First-principles data

| Formula | Symmetry | Case | Functional | Remark | Result |
|---|---|---|---|---|---|
| vacuum-separated Hf0.5Zr0.5O2 (110) slab containing 8 cation planes and constructed from the non-centrosymmetric orthorhombic structure (space group Pca2_1) | - | polar axis: c, cation order: alternating Hf/Zr planes, biaxial strain: +3%, adsorbates: none | r2SCAN+rVV10 | not checked against measurements | polar displacement in the film's middle as a share of the bulk's (along the bulk's direction) 99 %; polar displacement of the cations relative to the anions in the film's middle (in-plane magnitude) 0.251 Å; polar displacement of the cations relative to the anions in the film's middle (out-of-plane magnitude) 0.000 Å |
| reaction RuOF4(g) + 2 CH3CH2OH(g) → Ru(s) + 2 CH3CHO(g) + 1/2 O2(g) + 4 HF(g) | - | - | optB88-vdW//rev-vdW-DF2 | this method missed its lab check, putting depositions too far uphill | electronic reaction energy -0.30 eV; reaction free energy with each gas at 1 bar (200 °C) -2.97 eV; reaction free energy with each gas at 1 bar (300 °C) -3.47 eV; reaction free energy with each gas at 1 bar (400 °C) -3.97 eV |
| gas-phase ion-pair formation e⁻ + RuCpEt(CO)2 → RuCpEt(CO)⁻ (rearranged) + CO⁺ + e⁻ | - | - | r2SCAN-D4//ωB97X-D3(BJ) | not checked against measurements | thermochemical threshold energy at 0 K 14.83 eV |
| β-Si3N4 | - | complex formed by a vacant N site and a C-for-N substitution, charge -1, spin 1/2, on the N site with 3 Si at a mean 1.73 Å and the N site with 3 Si at a mean 1.74 Å, about Cs symmetry, nucleus: N with 3 Si at 1.72 to 1.77 Å, 1.77 Å from the atom with the most spin | DFT-HSE06 | - | isotropic ¹⁴N hyperfine coupling a 32.8 MHz; axial ¹⁴N hyperfine coupling b (A∥ = a + 2b) 3.81 MHz; quadrupole coupling eQVzz/h of ¹⁴N -2.28 MHz; field-gradient asymmetry η 0.08; net spin on the atom (in its Voronoi cell) 0.081 electrons; net s spin on the atom (in its PAW sphere) 0.011 electrons |
| InGaZnO4 in the amorphous phase | - | In atom (with a share of the trapped electrons; neighbours O at 2.21, 2.22, 2.22 and 2.25 Å; H at 1.97 Å; nearest metal In at 2.87 Å; 1.97 Å from the defect) at an O vacancy holding one H (charge -1; as H on metal; the missing O was bonded to 2 In and 1 Zn; nearest metals In at 2.0 Å, In at 2.1 Å, Zn at 2.4 Å, Ga at 2.8 Å and Ga at 2.9 Å) | LAK ΔSCF on r2SCAN geometries | not checked against measurements; a learned potential made the glass; metals trap two of the electrons, and in HSE06 such forms are almost never as stable as charge +1; without the cell's charged background, about 0.2 eV higher per unit of positive charge | core-level In 3d binding-energy shift (relative to its element's mean in the defect-free film) -0.25 eV |
| wurtzite AlN | P63mc | C-for-Al substitution, charge -2, spin 1/2, about Cs symmetry, nucleus: N with 1 C at 1.53 Å and 3 Al at 1.88 to 1.95 Å, 1.53 Å from the atom with the most spin, mean of 2 alike | DFT-HSE06 | this charge is never the stable one | isotropic ¹⁴N hyperfine coupling a 0.89 MHz; axial ¹⁴N hyperfine coupling b (A∥ = a + 2b) 3.24 MHz; quadrupole coupling eQVzz/h of ¹⁴N 2.81 MHz; field-gradient asymmetry η 0.20; net spin on the atom (in its Voronoi cell) 0.059 electrons; net s spin on the atom (in its PAW sphere) 0.001 electrons |
| Σ5 (001) twist grain boundary in CsCl-type RhAl | - | - | RPBE | not checked against measurements | grain boundary energy 1.400 J/m² |
| the Si-terminated fluorite NiSi2(111) / 7 atomic planes of Ti-terminated rock-salt TiN(111) / Si-terminated fluorite NiSi2(111) junction | - | listed from the bottom up, matched at 7:12:7 surface cells, strained by up to 1.9%, each crystal's close-packed rows turned from the last one's by 11° then 11°, the two leads twinned | DFT-PBEsol | the same calculation in r2SCAN missed its lab check; an idealized interface | work of adhesion (between the TiN and the upper NiSi2) 3.52 J/m² |
| amorphous In-Ga oxide (In:Ga = 2:1) | - | metal with a share of the trapped electrons at an O vacancy (charge 0) | DFT-r2SCAN | such values missed their lab check, which had only other elements; a learned potential made the glass; some sites may ionize in a larger cell; some sites include a lasting rearrangement of the glass | size of the quadrupole coupling C_Q of ¹¹⁵In (mean over 10 sites where that is In) 226 MHz; size of the quadrupole coupling C_Q of ¹¹⁵In (lowest of 10 sites where that is In) 64 MHz; size of the quadrupole coupling C_Q of ¹¹⁵In (highest of 10 sites where that is In) 400 MHz; scatter (1σ) of the size of the quadrupole coupling C_Q of ¹¹⁵In (over 10 sites where that is In) 96 MHz; size of the quadrupole coupling C_Q of ¹¹⁵In (mean over the 5 sites where it's bonded to 4 O) 247 MHz; size of the quadrupole coupling C_Q of ¹¹⁵In (mean over the 4 sites where it's bonded to 5 O) 183 MHz |
| SnNbS2 | P63/mmc | structure optimized with r2SCAN | LAK + Boltzmann transport with a constant mean free path | the same calculation in r2SCAN missed its lab check; the mean Hall coefficient's sign depends on the scattering that is assumed; so anisotropic that a polycrystal's value can lie far from the mean | apparent carrier density from the size of the mean Hall coefficient at 295 K 23.9 ×10²² cm⁻³; Hall mobility at 295 K per nm of mean free path 0.118 cm²/(V s) |
| hydrolytic cleavage of the gallium–arsenic bond of the GaAs model compound Ga(OH)2(H2O)-AsH2 by H2O in an aqueous medium | - | +6 explicit H2O, pure H2O, hydrolysis | LC-ωPBE-D3(BJ)/SMD//B3LYP-D4 | this method missed its lab check; includes the metal's uptake of water; the metal may hold too few waters | Gibbs energy of the reactant complex relative to the separated reactants (25 °C) -7.3 kJ/mol; Gibbs energy of the first transition state relative to the separated reactants (H transfer, 25 °C) 53.2 kJ/mol; Gibbs energy of the intermediate relative to the separated reactants (with the bond whole and no new group other than water on the metal, 25 °C) 6.0 kJ/mol; Gibbs energy of the product complex relative to the separated reactants (25 °C) -11.1 kJ/mol |
| amorphous indium gallium zinc oxide with an atomic ratio of In:Ga:Zn = 2:2:1 | - | Zn atom (bonded to 4 O; 2.97 Å from the defect) at interstitial H (charge -1; as H on metal; nearest metals In at 1.9 Å, In at 1.9 Å, Zn at 3.0 Å, Ga at 3.3 Å and In at 3.4 Å) | HSE06 on r2SCAN geometries | such values missed their lab check; a learned potential made the glass; usually not the lowest form at this charge | quadrupole coupling C_Q of ⁶⁷Zn -27.7 MHz |
| clean monoclinic HfO2(-111) surface | - | N atom (bonded to 2 C, and to Hf of the surface) of intact adsorbed pyridine, 0.76 nm⁻² coverage | r2SCAN ΔSCF on r2SCAN+rVV10 geometries | its lab check passed, but had no case like this | core-level N 1s binding energy (from the vacuum level of the adsorbate-free surface, calibrated to one measured line) 405.30 eV |
| SiO2 (amorphous, dried, strained and exposed Si, free OH: 1.4/nm²) | - | C atom (bonded to 3 C and Ru; one of 3 alike) of intact adsorbed (2,4-dimethylpentadienyl)(ethylcyclopentadienyl)ruthenium, 0.69 nm⁻² coverage | PBEsol ΔSCF on r2SCAN+rVV10 geometries | not checked against measurements; one small patch, and a learned potential made the glass; the surface is metastable, as it has a lower form | core-level C 1s binding-energy shift (relative to C bonded to 3 C and Ru in gaseous Ru(EtCp)(dmpd), 1.42, 1.43, 1.50 and 2.23 Å from its heavy neighbours) 1.72 eV |
| CH2C(C)CH2 adspecies on the Al termination of CuAl2(001) (theta phase) | - | - | rev-vdW-DF2 | this method missed its lab check; the surface itself rearranges | formation energy (against CH4(g) and H2(g)) 3.89 eV |
| Al3Sc | Pm-3m | free-standing 1.18 nm thick (111) film, 5 atomic layers, with 3.5 O atoms/nm² adsorbed in an ordered layer on the top face, 300 K, current along [10-1] | RPBE on rescaled r2SCAN geometries | not checked against measurements | ballistic conductance per width 4.80 G₀/nm; ballistic conductance per cross-sectional area 0.312 ×10¹⁵ S/m²; ratio to the bulk's ballistic conductance per area 0.555; ratio to the bulk's conductivity (at the same constant relaxation time) 0.265; ratio to the clean film's ballistic conductance (along the same crystal direction) 0.910 |